## Hf2ZnC(11-20) surface (R-3m, #166), 9.7 Å slab
r²SCAN results
electron work function: 3.29 eV

## BaMgAl2Si(100) surface (Imm2, #44), 9.0 Å slab
HSE results
electron work function: 3.02 eV

## layered LiMoO2(10-10) surface (R-3m, #166), 8.0 Å slab
r²SCAN results
electron work function: 3.42 eV

## TaNiGa (P-62m), (10-10) surface, 5.4 Å film
r2SCAN+rVV10 results
electron work function: 4.33 eV

## La2RuCo3(10-10) surface (P63/mmc, #194), 8.9 Å slab
r²SCAN results
remark: doubtful
electron work function: 2.23 eV

## Sc2ZnGa(110) surface (Fm-3m, #225), 4.7 Å slab
HSE results
electron work function: 3.76 eV

## TiRu3Al2(110) surface (P4/mmm, #123), 8.5 Å slab
GAM results
electron work function: 4.47 eV

## BaIr2BAs(100) surface (I4mm, #107), 11.9 Å slab
DFT-LDA results
electron work function: 3.93 eV

## AgAl3(100) surface (P4/nmm, #129), 10.1 Å slab
DFT-LDA results
electron work function: 4.39 eV

## MgPtNiAl(110) surface (F-43m, #216), 12.8 Å slab
HSE results
electron work function: 4.45 eV

## Fr2WOCl5(100) surface (I4mm, #107), 3.6 Å slab
r²SCAN results
electron work function: 4.22 eV

## PtPd2Te3Se3 (R3, #146), 2D sheet, 4 monolayers
DFT-LDA results
remark: doubtful
electron work function: 4.75 eV

## RuPt2(001) surface (I4/mmm, #139), 17.5 Å slab
r²SCAN results
electron work function: 5.48 eV

## Nb3Se2 (I4/mmm, #139), 2D sheet, 3 monolayers
DFT-LDA results
electron work function: 4.17 eV

## Ti2Ru3Ga(110) surface (P4/mmm, #123), 8.6 Å slab
HSE12s results
electron work function: 4.52 eV

## PdCu3(100) surface (I4/mmm, #139), 5.5 Å slab
r²SCAN results
remark: doubtful: the k-mesh, or the interpolation on it, may be too coarse
electron work function: 4.57 eV

## YRh2PdGa4(11-20) surface (R-3m, #166), 8.4 Å slab
r²SCAN results
electron work function: 4.40 eV

## BaAuSn(11-20) surface (P-6m2, #187), 4.9 Å slab
GGA-PBEsol results
electron work function: 3.37 eV

## HfPt2, (101) film, about 13 Å thick ({301} on the underlying tetragonal axes), with Ni for the outermost Pt
HSE results
electron work function: 4.29 eV

## Sc4NiCu2Ga(11-20) surface (R-3m, #166), 11.4 Å slab
r²SCAN results
electron work function: 3.64 eV

## Rh5Ge3(100) surface (Pbam, #55), 13.5 Å slab
r2SCAN+D3(BJ)-ATM results
electron work function: 4.52 eV

## W7Cr6(10-11) surface (R-3m, #166), 12.4 Å slab
r²SCAN results
electron work function: 4.50 eV

## Ru3CuAl8(010) surface (Immm, #71), 12.5 Å slab
HISS results
electron work function: 3.29 eV

## RbCo2Se2(101) surface (I4/mmm, #139), 3.7 Å slab
HSE results
remark: doubtful
electron work function: 4.10 eV